DFT results

Calculations on MnCoP (P4/nmm) with r2SCAN+rVV10 yield a DOS within ~0.2 eV of E_F of 0.269 states/eV per atom, a near-E_F spin polarization of -13.11 % and a highest spin magnetic moment among all atomic sites of 3.359 Bohr magnetons.
With SevenNet-l3i5 (machine-learned potential), we obtain for Mg4HfGeO8 (C2/m) a bulk modulus K of 136 GPa.
With MACE-MPA-0 (machine-learned potential), we obtain for ordered W₀.₅Mo₀.₅IrCo₂ (Amm2) an average volume per atom of 12.8 Å³/atom.
With optB88-vdW, we obtain for SrBa₂Te₃ (P-3m1) (on the lattice of SrPb2Te3) an average electron effective mass of 0.32 m_0.